Calculated properties

Pb3Sn3S3TeSe2 [Cm] by GGA-PBE -> energy of mixing from PbSnSSe and PbSnSTe in the R3m structure 5.325 meV/atom